Computed values

| Compound | Symmetry | Case | Functional | Remark | Calculated energy band gap [eV] |
|---|---|---|---|---|---|
| CrGa | I41/amd | - | PBEsol+DMFT | not the ground state | 0.00 |
| Se3Ta2 | P21/m | (001)-plane biaxial strain: +1.5% | HISS | - | 0.00 |